Calculated properties

We ran revTPSS on Ru3Ir (space group Pmm2) (remark: doubtful: it includes the strain energy of another functional's geometry) and found that its formation energy from the elements is -0.04 eV per atom.
We ran LAK on rutile-type nickel fluoride (ε_biax = +1.2% in the (001) plane) and found that its computed min. direct gap is 3.421 eV. As measured, unstrained NiF2 (P42/mnm) has a band gap of 9.0 eV.